DFT results

Ca3TeSe2 (P-3m1)
functional: r²SCAN + SOC
spin splitting of the valence band: 0.00 meV
spin-splitting coefficient αVB: 0.00 eV Å
spin splitting of the conduction band: 0.00 meV
conduction band spin splitting parameter αc: 0.00 eV Å

francium rubidium sulfide (FrRbS2) (Imm2)
functional: r²SCAN + SOC
spin splitting of the valence band: 5 meV
spin-splitting coefficient αVB: 0.15 eV Å
spin splitting of the conduction band: 28 meV

lunar caustic (R3m)
functional: r²SCAN + SOC
spin splitting of the valence band: 12 meV
spin-splitting coefficient αVB: 0.12 eV Å
spin splitting of the conduction band: 0.00 meV

LaAuOSe (Cmme)
functional: r²SCAN + SOC
spin splitting of the valence band: 0.00 meV
spin-splitting coefficient αVB: 0.00 eV Å
spin splitting of the conduction band: 0.00 meV
conduction band spin splitting parameter αc: 0.00 eV Å

calcium tin sulfide (CaSnS2) (P21/c)
functional: r²SCAN + SOC
spin splitting of the valence band: 0.00 meV
spin-splitting coefficient αVB: 0.00 eV Å
spin splitting of the conduction band: 0.00 meV
conduction band spin splitting parameter αc: 0.00 eV Å

LaBi2O4At (P4/mmm)
functional: r²SCAN + SOC
spin splitting of the valence band: 0.00 meV
spin-splitting coefficient αVB: 0.00 eV Å
spin splitting of the conduction band: 0.00 meV
conduction band spin splitting parameter αc: 0.00 eV Å

BPBr6 (Pnma)
functional: r²SCAN + SOC
spin splitting of the valence band: 0.00 meV
spin-splitting coefficient αVB: 0.00 eV Å
spin splitting of the conduction band: 0.00 meV
conduction band spin splitting parameter αc: 0.00 eV Å

La3(BO3)S3 (P-1)
functional: r²SCAN + SOC
spin splitting of the valence band: 0.00 meV
spin-splitting coefficient αVB: 0.00 eV Å
spin splitting of the conduction band: 0.00 meV
conduction band spin splitting parameter αc: 0.00 eV Å

potassium thallium oxide (K2Tl4O7) (P-31m)
functional: r²SCAN + SOC
spin splitting of the valence band: 0.00 meV
spin-splitting coefficient αVB: 0.00 eV Å
spin splitting of the conduction band: 0.00 meV
conduction band spin splitting parameter αc: 0.00 eV Å

CsIn5Br6 (C2/m)
functional: r²SCAN + SOC
spin splitting of the valence band: 0.00 meV
spin-splitting coefficient αVB: 0.00 eV Å
spin splitting of the conduction band: 0.00 meV
conduction band spin splitting parameter αc: 0.00 eV Å

CaLa2SnO6 (R3)
functional: r²SCAN + SOC
spin splitting of the valence band: 0.00 meV
spin splitting of the conduction band: 0.00 meV

thallium protactinium selenide (TlPaSe3) (R-3)
functional: r²SCAN + SOC
spin splitting of the valence band: 0.00 meV
spin-splitting coefficient αVB: 0.00 eV Å
spin splitting of the conduction band: 0.00 meV
conduction band spin splitting parameter αc: 0.00 eV Å

LaAg(SO4)2 (P-3m1)
functional: r²SCAN + SOC
spin splitting of the valence band: 0.00 meV
spin-splitting coefficient αVB: 0.00 eV Å
spin splitting of the conduction band: 0.00 meV
conduction band spin splitting parameter αc: 0.00 eV Å

Tl2Ca4O6(CO3) (Imm2)
functional: r²SCAN + SOC
spin splitting of the valence band: 0.00 meV
spin splitting of the conduction band: 0.00 meV

C7H16B9N (Cc)
functional: r²SCAN + SOC
spin splitting of the valence band: 0.00 meV
spin splitting of the conduction band: 0.00 meV

Cs4Na2ScGaF12 (R-3m)
functional: r²SCAN + SOC
spin splitting of the valence band: 0.00 meV
spin-splitting coefficient αVB: 0.00 eV Å
spin splitting of the conduction band: 0.00 meV
conduction band spin splitting parameter αc: 0.00 eV Å

C3H16N2O8P2 (C2/c)
functional: r²SCAN + SOC
spin splitting of the valence band: 0.00 meV
spin-splitting coefficient αVB: 0.00 eV Å
spin splitting of the conduction band: 0.00 meV
conduction band spin splitting parameter αc: 0.00 eV Å

sodium lithium zinc fluoride (NaLiZnF4) (Cmcm)
functional: r²SCAN + SOC
spin splitting of the valence band: 0.00 meV
spin-splitting coefficient αVB: 0.00 eV Å
spin splitting of the conduction band: 0.00 meV
conduction band spin splitting parameter αc: 0.00 eV Å

lithium thallium fluoride (LiTlF4) (I41/a)
functional: r²SCAN + SOC
spin splitting of the valence band: 0.00 meV
spin-splitting coefficient αVB: 0.00 eV Å
spin splitting of the conduction band: 0.00 meV
conduction band spin splitting parameter αc: 0.00 eV Å

K2As3 (Fmmm)
functional: r²SCAN + SOC
spin splitting of the valence band: 0.00 meV
spin-splitting coefficient αVB: 0.00 eV Å
spin splitting of the conduction band: 0.00 meV
conduction band spin splitting parameter αc: 0.00 eV Å

C10H10S8 (P-1)
functional: r²SCAN + SOC
spin splitting of the valence band: 0.00 meV
spin-splitting coefficient αVB: 0.00 eV Å
spin splitting of the conduction band: 0.00 meV
conduction band spin splitting parameter αc: 0.00 eV Å

K3PaSn2Te6 (C2/m)
functional: r²SCAN + SOC
spin splitting of the valence band: 0.00 meV
spin-splitting coefficient αVB: 0.00 eV Å
spin splitting of the conduction band: 0.00 meV
conduction band spin splitting parameter αc: 0.00 eV Å

SrGe2 (Pnma)
functional: r²SCAN + SOC
spin splitting of the valence band: 0.00 meV
spin-splitting coefficient αVB: 0.00 eV Å
spin splitting of the conduction band: 0.00 meV
conduction band spin splitting parameter αc: 0.00 eV Å

SrTeSe2 (Cmc21)
functional: r²SCAN + SOC
spin splitting of the valence band: 21 meV
spin splitting of the conduction band: 100 meV